Computed values

compound	system	theory	remark	O-N bond length [Å]	wavenumber of the highest harmonic normal mode of the defect in a frozen host [1/cm]	AIM charge q(O) of that atom [e]	AIM charge q(N) of that atom [e]
one N atom replacing one O atom in amorphous In-Zn oxide (In:Zn atomic ratio 1:2)	charge +1, as N bonded to an O, with O bonded to Zn at 1.96 Å, Zn at 2.05 Å, and N bonded to Zn at 1.92 Å, In at 2.09 Å, In at 2.19 Å	DFT (r2SCAN)	a learned potential made the glass	1.499	817	-0.85	-0.87